Computed values

Within hybrid DFT (HSE06), triclinic Ni2Cu4Pt (P-1, no. 2) (remark: doubtful: it includes the strain energy of another functional's geometry) is found to have a formation energy referenced to the R-3 phases of PtNi6 and PtCu6 of 135.3 meV/atom.